Relaxed structures from a DFT study of Mg on Al's site next to Si on Al's site in AlN (P63mc)

They can include metastable forms, forms that only their symmetry keeps from distorting, and reference structures, such as a clean host or a free molecule. Many lattices were held, and may come from another functional. Learned potentials proposed many of the starting structures, and made any amorphous part.

A supercell with the defect (78 Al, 1 Mg, 80 N and 1 Si atoms, charge +1, net moment 1 μB), relaxed in HSE06:
160
Lattice="-12.4285 0 0 6.2142 -5.3817 9.9579 -1.5536 13.4542 0" pbc="T T T"
Al -9.305 1.785 0.004
Al -6.21 1.802 0
Al -10.864 4.491 0.004
Al -7.774 4.48 0.002
Al -4.667 4.498 0.002
Al -12.42 7.159 0
Al -9.322 7.18 -0.001
Al -6.226 7.164 0.004
Al -10.882 9.856 0.003
Al -9.316 12.579 0.006
N -10.863 -0.897 1.784
N -7.771 -0.89 1.897
N -4.676 -0.894 1.899
N -9.321 1.79 1.894
N -6.217 1.798 1.9
N -3.117 1.807 1.9
N 0.01 1.8 1.895
N -10.867 4.488 1.904
N -7.771 4.483 1.902
N -4.666 4.49 1.901
N -1.552 4.482 1.897
N -9.321 7.178 1.9
N -6.221 7.168 1.906
N -3.105 7.175 1.898
N 0.005 7.167 1.901
N -10.875 9.869 1.898
N -7.772 9.868 1.902
N -4.666 9.852 1.9
N -1.545 9.856 1.892
N -1.555 -0.894 2.102
Al -10.87 0.914 2.477
Al -7.763 0.904 2.495
Al -4.666 0.902 2.488
Al -1.56 0.976 2.498
Al -9.319 3.59 2.493
Al -6.215 3.593 2.492
Al -3.114 3.603 2.489
Al 0.007 3.603 2.488
Al -10.868 6.28 2.499
Al -7.775 6.276 2.495
Al -4.661 6.28 2.487
Al -1.553 6.276 2.487
Al -9.318 8.964 2.497
Al -6.224 8.959 2.487
Al -3.109 8.963 2.487
Al 0.008 8.953 2.489
Al -4.729 11.622 2.497
Al -1.5 11.618 2.483
Al -10.851 11.653 2.48
Al -7.776 11.659 2.491
N -9.331 -1.786 4.369
N -6.219 -1.793 4.389
N -3.109 -1.797 4.392
N 0.012 -1.787 4.369
N -7.768 0.897 4.39
N -4.662 0.899 4.388
N -1.554 0.901 4.389
N 1.555 0.887 4.368
N -9.321 3.583 4.391
N -6.214 3.59 4.395
N -3.108 3.592 4.391
N 0.001 3.586 4.385
N -7.775 6.279 4.4
N -4.658 6.28 4.388
N -1.553 6.279 4.388
N 1.558 6.281 4.402
N -9.323 8.968 4.401
N -6.216 8.971 4.388
N -3.105 8.972 4.389
N 0 8.97 4.384
Al -7.77 -0.895 4.979
Al -4.67 -0.89 4.98
Al -1.554 -0.895 4.972
Al 1.561 -0.89 4.992
Al -9.32 1.792 4.979
Al -6.215 1.795 4.979
Al -3.117 1.801 4.981
Al 0.008 1.797 4.977
Al -7.769 4.482 4.982
Al -4.661 4.488 4.98
Al -1.552 4.485 4.979
Al 1.554 4.482 4.979
Al -9.322 7.175 5.008
Al -6.214 7.174 4.959
Al -3.105 7.173 4.976
Al -0.001 7.174 4.979
Al -7.767 9.867 4.98
Al -4.662 9.856 4.981
Al -1.551 9.859 4.977
Al 1.549 9.869 4.975
N -6.2 -3.588 6.884
N -3.111 -3.593 6.887
N -0.001 -3.582 6.872
N 3.1 -3.579 6.869
N -7.768 -0.902 6.878
N -4.657 -0.897 6.875
N -1.554 -0.901 6.869
N 1.551 -0.894 6.878
N -6.212 1.79 6.877
N -3.106 1.796 6.878
N -0.001 1.787 6.871
N 3.106 1.791 6.878
N -7.764 4.482 6.887
N -4.66 4.493 6.891
N -1.552 4.484 6.879
N 1.551 4.473 6.874
N -9.314 7.172 6.936
N -6.204 7.177 6.856
N -3.111 7.176 6.884
N -0.008 7.18 6.875
Al -4.665 6.287 7.447
Al -6.214 8.953 7.446
Al -6.209 -1.791 7.468
Al -3.108 -1.794 7.464
Al -0.001 -1.791 7.472
Al 3.105 -1.789 7.474
Al -7.767 0.895 7.467
Al -4.658 0.897 7.468
Al -1.555 0.895 7.466
Al 1.552 0.901 7.474
Al -6.21 3.579 7.467
Al -3.104 3.59 7.467
Al -0.003 3.581 7.469
Al 3.105 3.588 7.466
Al -7.732 6.273 7.455
Al -1.555 6.277 7.467
Al 1.529 6.262 7.477
Al -3.101 8.972 7.464
Al 0.001 8.972 7.467
Al 3.103 8.998 7.477
N -4.655 -4.599 9.399
N -1.551 -4.479 9.365
N 1.549 -4.482 9.369
N 4.658 -4.351 9.351
N -6.189 -1.787 9.369
N -3.114 -1.814 9.366
N -0.004 -1.788 9.368
N 3.094 -1.767 9.368
N -4.651 0.895 9.366
N -1.563 0.888 9.366
N 1.551 0.909 9.37
N 4.664 0.896 9.367
N -6.197 3.566 9.367
N -3.116 3.602 9.368
N -0.019 3.563 9.369
N 3.119 3.606 9.37
N 1.443 6.209 9.354
N -7.56 6.265 9.376
N -4.722 6.336 9.399
N -1.592 6.278 9.367
Mg 3.111 7.177 9.82
Al -0.023 7.169 9.949
Al -6.224 -3.574 9.956
Al 3.098 -3.561 9.951
Al 4.663 -0.899 9.953
Al 3.112 1.798 9.954
Al -1.556 4.484 9.957
Al 1.531 4.465 9.951
Al 4.695 4.463 9.952
Si -6.189 7.16 9.951
